Simulation summary

Crystal & Space group & Theory & net magnetic moment μ [μB/atom] \\
\hline
antifluorite Ir$_2$P & - & PBEsol & 0.00 \\
Ta$_3$WNi$_4$B$_4$ & Pmm2 & r²SCAN & 0.00 \\
Cs$_3$Rb$_5$(SH)$_4$I$_4$ & P4 & r2SCAN+rVV10 & 0.00 \\
PuO$_3$ & C2/c & r²SCAN & 0.50 \\
Be$_2$Al$_2$O$_5$ & C222$_1$ & r²SCAN & 0.00 \\
Ti$_5$Cu$_4$B$_8$ & Immm & r²SCAN & 0.00 \\
ZnIn$_{22}$SnO$_{32}$ & P$\bar{4}$2m & PBEsol & 0.00 \\
Cu$_2$Ag$_2$SnP$_{10}$ & Cm & HSE06 & 0.00 \\
ZrO & C2/m & r²SCAN & 0.00 \\
ThHg$_2$ & P6$_3$/mmc & r²SCAN & 0.00 \\
CdNpO4 & Cmmm & r2SCAN+U & 0.00 \\
Au2InGaTe4 & Pccm & r²SCAN & 0.00 \\
Pt3Tl2Se2 & R-3m & r²SCAN & 0.00 \\
In$_2$Ti$_5$N$_4$ & P$\bar{3}$m1 & r²SCAN & 0.00 \\
Mg2GeS3 & P-3m1 & r²SCAN & 0.00 \\
ThVO$_3$ & Pnma & r2SCAN+U & 0.00 \\